{"formula": "InSe", "sg": "No. 160", "case": "2D sheet, number of layers: 3", "xc": "PBE+D3(BJ)", "ionization energy [eV]": 5.48}